DFT results

ωB97X-D3(BJ) predicts that the gas-phase ligand exchange Cu(iPr-amd) + AlI3 → CuI + Al(iPr-amd)I2 (iPr-amd: N,N'-diisopropylacetamidinate) has a length of the newly formed Cu–I bond in the first product of 2.37 Å, a first-product Mayer bond order for the newly created Cu–I bond of 1.04, a Hirshfeld partial charge on the Cu atom of the first product of 0.36 e, a new Al–N bond length in the second product of 1.89 Å, a Mayer's bond order for the new aluminum-nitrogen bond in the second-listed product of 1.54 and a Hirshfeld partial charge q(Al) in the second product of 0.36 e. ωB97X-D3(BJ) gives the ligand redistribution CuI(g) + SiH2Cl2(g) → CuH(g) + SiHCl2I(g) a Cu–I bond distance (reacting bond, first reactant) of 2.37 Å, a MBO(Cu–I) for the reacting bond in the first reactant of 1.04, a Cu Hirshfeld charge (first reactant) of 0.36 e, a reacting Si-H bond distance in reactant 2 of 1.47 Å, a Mayer bond index for the Si-H bond that reacts in the second reactant of 0.94 and a Hirshfeld charge on Si in the second reactant of 0.35 e.